DFT results

crystal, space group, method, result
orthorhombic MnCo₅Ga₆, "Immm, #71", r²SCAN, avg. Bader vol. (Mn) 11.3 Å3; avg. Bader vol. (Co) 12.2 Å3; avg. Bader vol. (Ga) 12.0 Å3
Rb2HPO3, Pnma, r²SCAN, Rb 4p orbital occupancy per atom 6.0; band center ε_4p − E_VBM of occupied Rb states -9.03 eV; H 1s orbital occupancy per atom 1.2; band center ε_1s − E_VBM of occupied H states -3.77 eV; P 3p orbital occupancy per atom 1.5; band center ε_3p − E_VBM of occupied P states -4.86 eV
tetragonal RhIr, "P4/mmm, #123", r²SCAN, mean net atomic charge of Rh from Bader analysis 0.11 e; mean net atomic charge of Ir from Bader analysis -0.11 e
cubic K₇LiSi₈, "Pa-3, #205", HSE, calculated energy gap 2.30 eV
tetragonal MgMnGaO₄, "P4₁22, #91", r²SCAN+U, magnetic moment 0.00 Bohr magnetons per atom
orthorhombic LaFe₂Ga, "Pmma, #51", r²SCAN, C11 134 GPa; C12 63.3 GPa; C13 35.6 GPa; C22 156 GPa; C23 42.6 GPa; C33 120 GPa
monoclinic Rb₂KNaBr₄, "P2/m, #10", r²SCAN+rVV10, mean atomic volume 35.0 Å3/atom
cubic La₃GdO, "Pm-3m, #221", r²SCAN+rVV10, avg. Bader vol. (La) 30.6 Å3; avg. Bader vol. (Gd) 33.6 Å3; avg. Bader vol. (O) 13.0 Å3
Mg2CrTa2O8, P-1, r²SCAN+U, band gap pressure coefficient -82.4 meV/GPa; calculated derivative of the band gap with respect to ln V 9.68 eV; calculated derivative of the smallest direct gap with respect to ln V 9.56 eV; logarithmic volume derivative of the magnetic moment 0.22; bulk modulus of elasticity 117 GPa
triclinic LiNpSn₂Cl₈, "P-1, #2", r²SCAN+rVV10, mean atomic volume 27.7 Å3/atom
BiGa3(BO3)4, R32, r²SCAN, me* (DOS) 2.4 m_0; electron effective density of states (Nc) at 300 K 9.6e+19 cm^-3; energy of the next conduction band above the lowest one 0.55 eV; effective mass of holes 2.1 m_0; valence-band density-of-states effective mass 3.5 m_0; 300 K effective density of valence-band states NV 1.6e+20 cm^-3
RbBaNbSe4, P21/m, r²SCAN+rVV10, mean atomic volume 33.6 Å3/atom